DFT results

HSE06 predicts that Hg3ZnSTe3 (space group R3m) has a theoretical Eg^dir of 0.493 eV, a Hill-averaged shear modulus GH of 16.64 GPa, a Hill Young's modulus EH of 44.43 GPa, a stiffness matrix element C11 of 72.91 GPa, a stiffness matrix element C12 of 35.68 GPa and a stiffness matrix element C13 of 27.29 GPa. LDA+U gives H₄PdO₂I₂ (space group Pmna, no. 53) (at 2.5 gigapascals) a mean atomic volume of 14.4 Å^3/atom. r²SCAN+rVV10 predicts that VSnSe4 (space group C2/m) (on the lattice of VPtSe4) has a DOS within ~0.2 eV of EF of 0.522 states/eV per atom, a spin polarisation near the Fermi level of 56.37 % and a max. atomic spin moment ms of 1.435 μB. vdW-DF-cx predicts that Hf₃Ti₂S₅Se₅ (space group Cm, no. 8) ((010) biaxial strain, ε = -3%) has a DOS within ~0.4 eV of EF of 0.229 states/eV per atom.